Computed values

Within HSE06 hybrid DFT, the (001) surface plane of Sr-Ca-Ag compound SrCaAg (space group C2/m, no. 12) (7.2 Å thick film) is found to have a calculated band gap of 0.00 eV.
the Sc-Zn-Sn compound Sc₆Zn₅Sn (space group Cmmm, no. 65) was studied in DFT (PBEsol), where its lowest optical phonon at the zone centre (negative if imaginary) equals 44.30 cm⁻¹.
Within PBEsol+D3(BJ), a neutral O-site vacancy (VO) (5-fold site) in potassium lithium magnesium oxide KLiMgO₂ (space group C2/m, no. 12) (simulation box of 30 atoms) is found to have a calculated widest gap near the Fermi level of 2.034 eV and a calculated gap between filled and empty levels of 1.494 eV.
Within r2SCAN meta-GGA, Cd substituting for Fe (next to 8 Fe) in Fe3Si (space group Fm-3m) (1 in 24) (remark: doubtful) is found to have a net spin moment of the cell of 51.48 μB.
Within MACE-MPA-0 (machine-learned potential), ordered In₀.₇₅Ga₀.₂₅Se (space group Pm-3m, no. 221) is found to have a transverse speed of sound in a polycrystal of 1.778 km/s and an elastic Debye temperature of 201.7 K.
A neutral Al-site vacancy (VAl) in Ag-Cu-Al compound AgCu₂Al (space group P4mm, no. 99) (32-atom supercell, referenced to the pure elements) was studied in MS-PBEl (remark: doubtful: it includes the strain energy of another functional's geometry), where its defect formation energy equals 1.43 eV.
Within DFT (PBEsol), the Pd-Ga compound PdGa (space group P2₁3, no. 198) is found to have a density of states within about 0.2 eV of the Fermi level of 0.269 states/eV per atom.
the Hf-Rh-Pt-In compound HfRhPtIn (space group I-4m2, no. 119) was studied in r²SCAN+SOC, where its density of states within about 0.2 eV of the Fermi level equals 0.240 states/eV per atom and its mean Fermi velocity equals 3.533 10⁵ m/s.
Within DFT (PBEsol), a neutral In-on-Al antisite (InAl) (site 2 of 5) in In₂Al₅AsSb₆ (space group Imm2, no. 44) (28-atom supercell, referenced to the pure elements) is found to have a defect formation energy of 0.14 eV.
Within DFT (PBEsol), substitutional Lu on the Y site (LuY) (next to 6 Zn) in Y-Zn-Sn compound YZnSn (space group P6₃/mmc, no. 194) (1 of 12 replaced) is found to have a substitution energy of 0.37 eV.
Within r²SCAN+D3(BJ), a sheet of YBr3 (space group R-3) (4 layers) is found to have an electron affinity of 3.36 eV.
Within r²SCAN+SOC, the (110) surface plane of Mg-Sn-Bi compound MgSnBi₂ (space group I-42d, no. 122) (14.2 Å thick film) is found to have a work function of 4.19 eV.
the lithium ruthenium oxide LiRuO₃ (space group Pnma, no. 62) was studied in BEEF-vdW, where its density of states within about 0.4 eV of the Fermi level equals 0.676 states/eV per atom.
A neutral As-site vacancy (VAs) (4-fold site) in yttrium palladium arsenide YPdAs₂ (space group C2/m, no. 12) (32-atom supercell, referenced to the pure elements) was studied in r2SCAN meta-GGA (remark: doubtful: the cells may differ in a second way, such as a distortion that only some of them made, so their differences needn't come from the stated change), where its defect formation energy equals 1.51 eV.
The (10-11) surface plane of Fe-Co compound Fe₂Co₃ (space group R-3m, no. 166) (6.4 Å thick film) was studied in DFT (PBEsol) (remark: not the ground state), where its work function equals 4.64 eV.
InAl3SbAs3 (space group P1) was studied in r²SCANh, where its calculated band gap equals 1.70 eV.
Substitutional Y on the Sc site (YSc) (site 2 of 4) in Sc-Co-Ag compound Sc₆CoAg₂ (space group Amm2, no. 38) (1 of 18 replaced) was studied in BEEF-vdW (remark: doubtful: it includes the strain energy of another functional's geometry), where its substitution energy equals 0.38 eV.
Within r2SCAN meta-GGA, the (010) orthorhombic iron tetraboride surface (5.3 Å thick film) is found to have a net moment of 0.21 μB per atom.
Within HSE06 hybrid DFT, a neutral Ta-on-Mn antisite (6-fold site) in Mn2InTaO6 (space group R3) (40-atom cell) (remark: doubtful: the moment doesn't fit the electron count, so bands are partly filled on this k-mesh) is found to have a calculated widest gap near the Fermi level of 1.665 eV, a calculated gap between filled and empty levels of 0.000 eV, a net spin moment of the cell of 4.747 μB and a largest spin moment on one atom of 4.547 μB.
the (101) lithium oxide surface (space group P4₂/mnm, no. 136) (10.0 Å thick film) was studied in DFT (PBEsol), where its surface energy equals 0.87 J/m².
Within DFT (PBEsol), substitutional N on the O site (NO) (site 3 of 3) in copper titanate (space group P-1, no. 2) (1 of 18 replaced) is found to have a net spin moment of the cell of 0.963 μB and a largest spin moment on one atom of 0.516 μB.
the Mn-Fe-Co-Ni compound Mn₆Fe₆CoNi₂ (space group Cm, no. 8) was studied in DFT (PBEsol) (remark: doubtful), where its mean distance from Ni to its 12 nearest neighbours equals 2.453 Å and its mean distance from Co to its 12 nearest neighbours equals 2.450 Å.
NbF4 (space group I4/mmm) was studied in HSE06+D3(BJ) (remark: doubtful: it includes the strain energy of another functional's geometry), where its energy of formation equals -2.95 eV per atom.
the lanthanum vanadium nitride LaVN₂ (space group P3₁, no. 144) was studied in DFT-LDA, where its density of states within about 0.4 eV of the Fermi level equals 0.586 states/eV per atom.
Within MACE-MPA-0 (machine-learned potential), a neutral S-site vacancy (VS) (next to 1 Cd and 3 Zn) in cadmium zinc sulfide CdZn₂S₃ (space group R3m, no. 160) (24-atom supercell, referenced to the pure elements) is found to have a defect formation energy of 3.33 eV.
Within HSE06 hybrid DFT, the Rh-Pt compound RhPt₂ (space group I4/mmm, no. 139) is found to have a density of states within about 0.4 eV of the Fermi level of 1.151 states/eV per atom.
Within r2SCAN meta-GGA, a neutral P-site vacancy (VP) (site 5 of 6) in In₅Ga₃P₆As₂ (space group Pm, no. 6) (32-atom supercell, referenced to the pure elements) (remark: doubtful) is found to have a defect formation energy of 2.64 eV.
The (10-11) surface of Co2Cu2Al (space group R-3m) (8.8 Å film) was studied in r2SCAN meta-GGA, where its density of states within about 0.2 eV of the Fermi level equals 0.581 states/eV per atom, its spin polarisation near the Fermi level equals -42.21 % and its largest spin moment on one atom equals 1.874 μB.
Within HSE06 hybrid DFT, Sc₂AsTe (space group C2/m, no. 12) is found to have a calculated band gap of 0.00 eV.
A neutral Rh-site vacancy (VRh) in lanthanum rhodium germanide La₂Rh₃Ge (space group R-3m, no. 166) (24-atom supercell, referenced to the pure elements) was studied in OFR2 (remark: doubtful: it includes the strain energy of another functional's geometry), where its defect formation energy equals 1.92 eV.
Within HSE06 hybrid DFT, a (11-20) surface slab of lead tin telluride PbSnTe₂ (parent-cubic {110} orientation, thickness of about 9 Å, with replacement of the outermost tellurium by selenium) is found to have an ionization potential of 4.79 eV.
Within DFT (PBEsol), a neutral Zr-on-Sc antisite (ZrSc) in Sc-Zr-Ga compound Sc₂ZrGa₉ (space group P4/mmm, no. 123) (24-atom supercell, referenced to the pure elements) is found to have a defect formation energy of 0.10 eV.